HSE06 run on HfSiO4 in I41/amd, Al on Si's site next to P on Si's site, charge +1, spin 1/2, about Cs symmetry, nucleus: P with 4 O at 1.54 Å, part of the defect, 5.23 Å from the atom with the most spin finished: net unpaired spin inside the atomic Voronoi polyhedron = 0.000 electrons
PBEsol on HSE06 geometries run on GaP, As replacing Ga, charge -1, spin 1/2, about C3v symmetry, nucleus: Ga with 4 P at 2.35 to 2.36 Å, 6.97 Å from the atom with the most spin, mean of 3 alike (remark: a mean over unlike nuclei or directions) finished: net unpaired spin inside the atomic Voronoi polyhedron = 0.007 electrons
HSE06 run on 3C-SiC in F-43m, Be on Si's site, 3C polytype, charge -1, spin 1/2, about C3v symmetry, nucleus: Si with 4 C at 1.86 to 1.90 Å, 1.86 Å from the atom with the most spin, mean of 3 alike finished: net unpaired spin inside the atomic Voronoi polyhedron = 0.005 electrons, PAW-sphere s spin population of the atom = -0.003 electrons, l = 1 component of the spin population in the atom's PAW sphere = -0.007 electrons, d-projected spin magnetization within the atom's PAW sphere = 0.010 electrons
DD-PBE0 on HSE06 geometries run on rutile TiO2 in P42/mnm, #136, Rh replacing Ti, charge 0, spin 1/2, about C2h symmetry, nucleus: Rh with 6 O at 1.95 to 2.00 Å, part of the defect and with the most spin finished: net unpaired spin inside the atomic Voronoi polyhedron = 0.614 electrons
PBEsol on HSE06 geometries run on ZrHfO4 in Pc, #7, complex formed by W replacing Hf and the O self-interstitial, polar orthorhombic phase, Hf and Zr in alternate (001) planes, charge -2, spin 1, about C1 symmetry, nucleus: W with 7 O at 1.98 to 2.28 Å, part of the defect and with the most spin finished: net unpaired spin inside the atomic Voronoi polyhedron = 1.397 electrons
HSE06 run on HfO2 in Pca21, #29, complex formed by the O self-interstitial and the O self-interstitial, charge -1, spin 1/2, about C1 symmetry, nucleus: Hf with 8 O at 2.03 to 2.29 Å, 4.29 Å from the atom with the most spin (remark: this charge is never the stable one; the electron may be partly the host's own) finished: net unpaired spin inside the atomic Voronoi polyhedron = 0.016 electrons, l = 1 component of the spin population in the atom's PAW sphere = 0.002 electrons, d-projected spin magnetization within the atom's PAW sphere = 0.013 electrons
HSE06 run on MgO, complex formed by F replacing O and N replacing O, charge +1, spin 1/2, about C2 symmetry, nucleus: Mg with 4 O at 2.02 to 2.10 Å, 1 N at 2.10 Å and 1 F at 2.25 Å, 2.1 Å from the atom with the most spin, mean of 2 alike finished: net unpaired spin inside the atomic Voronoi polyhedron = 0.000 electrons, PAW-sphere s spin population of the atom = -0.001 electrons, l = 1 component of the spin population in the atom's PAW sphere = -0.001 electrons
DD-PBE0 on HSE06 geometries run on Si, complex formed by a substitutional Au atom and Na in an interstitial position, charge -1, spin 1/2, about C1 symmetry, nucleus: Au with 4 Si at 2.33 to 2.50 Å and 1 Na at 2.57 Å, part of the defect, 2.5 Å from the atom with the most spin finished: net unpaired spin inside the atomic Voronoi polyhedron = 0.176 electrons
DD-PBE0 on HSE06 geometries run on antiferrodistortive TiSrO3, vanadium replacing Ti, charge -1, spin 1, about C1 symmetry, nucleus: Ti with 6 O at 1.84 to 2.04 Å, 3.85 Å from the atom with the most spin (remark: some of the distortion may be the host's own) finished: net unpaired spin inside the atomic Voronoi polyhedron = 0.035 electrons
HSE06 run on monoclinic ZrO2, Os replacing Zr, charge +2, spin 1, about C1 symmetry, nucleus: Os with 7 O at 1.88 to 2.10 Å, part of the defect and with the most spin finished: net unpaired spin inside the atomic Voronoi polyhedron = 1.353 electrons, PAW-sphere s spin population of the atom = 0.070 electrons, l = 1 component of the spin population in the atom's PAW sphere = 0.014 electrons, d-projected spin magnetization within the atom's PAW sphere = 1.350 electrons, atomic f spin population ρf (PAW sphere) = -0.012 electrons
r2SCAN on HSE06 geometries run on C in Fd-3m, Mg on C's site next to a vacancy of C, charge -2, spin 1, about D3d symmetry, nucleus: C with 4 C at 1.50 to 1.55 Å, 1.5 Å from the atom with the most spin, mean of 6 alike finished: net unpaired spin inside the atomic Voronoi polyhedron = -0.004 electrons
HSE06 run on Ge, Sb-vacancy complex, at the measured lattice, charge -1, spin 1, about C3v symmetry, nucleus: Ge with 4 Ge at 2.45 to 2.46 Å, 4.24 Å from the atom with the most spin, mean of 3 alike (remark: the ground state is unsure; probably depends on the cell's size) finished: net unpaired spin inside the atomic Voronoi polyhedron = 0.023 electrons, PAW-sphere s spin population of the atom = 0.002 electrons, l = 1 component of the spin population in the atom's PAW sphere = 0.013 electrons
DD-PBE0 on HSE06 geometries run on zinc-blende GaAs in F-43m, Mn on Ga's site, charge -1, spin 5/2, about Td symmetry, nucleus: Mn with 4 As at 2.51 Å, part of the defect and with the most spin finished: net unpaired spin inside the atomic Voronoi polyhedron = 4.535 electrons
DD-PBE0 on HSE06 geometries run on rutile GeO2 in P42/mnm, #136, As replacing Ge, charge 0, spin 1/2, about D2h symmetry, nucleus: As with 6 O at 1.93 to 1.96 Å, part of the defect and with the most spin (remark: this charge is never the stable one) finished: net unpaired spin inside the atomic Voronoi polyhedron = 0.284 electrons
PBEsol on HSE06 geometries run on AlN, complex formed by Hf replacing Al and Zr replacing Al, charge 0, spin 1, about Cs symmetry, nucleus: Hf with 5 N at 2.05 to 2.88 Å, part of the defect, 2.84 Å from the atom with the most spin (remark: the ground state is unsure) finished: net unpaired spin inside the atomic Voronoi polyhedron = 0.451 electrons
DD-PBE0 on HSE06 geometries run on cubic Y2O3 in Ia-3, Co on Y's site, charge -2, spin 1, on the Y site with 6 O at a mean 2.28 Å, about C1 symmetry, nucleus: Y with 6 O at 2.21 to 2.36 Å, 3.26 Å from the atom with the most spin finished: net unpaired spin inside the atomic Voronoi polyhedron = -0.037 electrons
r2SCAN on HSE06 geometries run on rutile SnO2, complex formed by Nb replacing Sn and Zn replacing Sn, charge 0, spin 1/2, about Cs symmetry, nucleus: Sn with 6 O at 2.04 to 2.09 Å, 4.82 Å from the atom with the most spin, mean of 2 alike finished: net unpaired spin inside the atomic Voronoi polyhedron = 0.000 electrons
HSE06 run on quartz (SiO2) in P3221, #154, complex formed by Al replacing Si and Zr replacing Si, charge 0, spin 1/2, about C1 symmetry, nucleus: Si with 4 O at 1.60 to 1.62 Å, 5.45 Å from the atom with the most spin (remark: HSE06, which gave the structure, may spread the hole too far) finished: net unpaired spin inside the atomic Voronoi polyhedron = 0.000 electrons
PBEsol on HSE06 geometries run on alpha-Al2O3, complex formed by C replacing O and Cu in an interstitial position, charge 0, spin 1/2, about C1 symmetry, nucleus: Cu with 1 C at 1.91 Å, 5 O at 2.04 to 2.10 Å and 2 Al at 2.21 to 2.23 Å, part of the defect and with the most spin finished: net unpaired spin inside the atomic Voronoi polyhedron = 0.365 electrons